{"formula": "Ca3Pd13Sb2", "sg": "I4/mmm", "xc": "r²SCAN", "formation energy per atom [eV per atom]": -0.53}
{"formula": "CaUSi", "sg": "P4/nmm", "xc": "r²SCAN", "largest atomic magnetic moment [μ_B]": 2.12, "magnetisation μ0M [T]": 0.00, "Fermi-level spin polarization magnitude [%]": 0.0, "energetic preference for ferromagnetism over the lowest-lying alternative ordering [meV per magnetic atom]": -46}
{"formula": "TlTeF5", "sg": "Pnma", "xc": "r²SCAN", "density [g/cm³]": 5.77, "energy above the convex hull of competing phases [meV/atom]": -91, "cohesion energy [eV per atom]": 3.47}
{"formula": "Y2PaPO4", "sg": "R-3m", "xc": "r²SCAN", "mean atomic volume [A^3/atom]": 15.4}